Task: estimate the PBEsol on HSE06 geometries result for a Fe atom occupying an Y lattice site (FeY) in C-type Y2O3 (charge +1, spin 2, on the Y site with 6 O at a mean 2.28 Å, about Ci symmetry, nucleus: Y with 6 O at 2.22 to 2.39 Å, 3.43 Å from the atom with the most spin, mean of 2 alike) (remark: hardly checked against measurements for such a metal; the isotropic part lacks core polarization).
Answer: isotropic hyperfine constant a of yttrium-89 -2.17 MHz and ⁸⁹Y dipolar hyperfine coupling constant T (A∥ = A_iso + 2T) -0.35 MHz